[PBEsol] tetragonal MnAu₂ (I4/mmm): calculated density = 15.54 g cm⁻³, average nearest-neighbor distance = 2.736 Å, unit-cell parameter a = 3.335 Å, length of lattice vector c = 8.622 Å, Mn-site bond length averaged over the 10 nearest neighbours = 2.774 Å [expt.: density = 15.33 g/cm³ (body-centred tetragonal, powder, Debye-Scherrer X-ray diffraction), a = 3.363 Å (293 K, X-ray diffraction)]
[PBEsol] K4SnTe4 (P-43m): calculated density = 3.589 g cm⁻³, average nearest-neighbor distance = 3.055 Å, unit-cell parameter a = 7.137 Å, mean radius of the first coordination shell around the tellurium site = 2.758 Å
[PBEsol] monoclinic MgCu₇O₈ (Pm): calculated density = 5.548 g cm⁻³, average nearest-neighbor distance = 1.926 Å, unit-cell parameter a = 5.447 Å, b lattice parameter = 3.187 Å, length of lattice vector c = 10.46 Å, conventional unit-cell parameter β = 100.2 degrees
[LDA] rhombohedral NiCu₆Al (R-3m): calculated density = 8.680 g cm⁻³, average nearest-neighbor distance = 2.414 Å, unit-cell parameter a = 3.976 Å, length of lattice vector c = 19.58 Å, Ni-site bond length averaged over the 14 nearest neighbours = 2.588 Å